## film of Cr$_3$Si on InAlAs$_2$(001)
r²SCAN with HSE06 band edges results
remark: this method failed a lab check: a barrier's change between two contacts on one III–V crystal; this method failed a lab check: a barrier's change between two nitrides or other such compounds on Si or Ge
n-SBH: 0.566 eV
p-SBH: 0.794 eV

## hexagonal Mo$_2$GaC(0001) on trigonal SrMg$_2$Sb$_2$(0001)
r²SCAN+rVV10 with HSE06 band edges results
remark: this method failed a lab check: a barrier's change between two metals on one substrate
n-SBH: 0.0477 eV
p-SBH: 1.25 eV

## antiperovskite Ti$_3$AlN(110) on rhombohedral RbYS$_2$(10$\bar{1}$4)
r²SCAN+rVV10 with HSE06 band edges results
remark: this method failed a lab check: a barrier's change between two metals on one substrate
n-SBH: 0.677 eV
p-SBH: 2.54 eV

## Ni on InAlP2(001)
r²SCAN with HSE06 band edges results
remark: this method failed a lab check: a barrier's change between two contacts on one III–V crystal; this method failed a lab check: a barrier's change between two nitrides or other such compounds on Si or Ge
n-SBH: 1.07 eV
p-SBH: 1.16 eV

## fcc Pt(100) on cubic SrTiO$_3$(100)
r²SCAN+rVV10 with HSE06 band edges results
remark: this method failed a lab check: a barrier's change between two metals on one substrate
n-SBH: 0.591 eV
p-SBH: 2.74 eV
experiment: Pt on SrTiO3: Schottky barrier for electrons = 0.1 eV (n-type, in hydrogen atmosphere)

## bcc Nb(110) on hexagonal BN(0001)
r²SCAN+rVV10 with HSE06 band edges results
remark: this method failed a lab check: a barrier's change between two metals on one substrate
n-SBH: 2.21 eV
p-SBH: 3.31 eV

## P63/mmc Mg(0001) on P63/mmc CaIn2P2(0001)
r²SCAN+rVV10 with HSE06 band edges results
remark: this method failed a lab check: a barrier's change between two metals on one substrate
n-SBH: 0.948 eV
p-SBH: 0.193 eV

## rhombohedral Bi(0001) on cubic BaF$_2$(111), fit 2
r²SCAN+rVV10 with HSE06 band edges results
remark: this method failed a lab check: a barrier's change between two metals on one substrate
n-SBH: 3.49 eV
p-SBH: 5.35 eV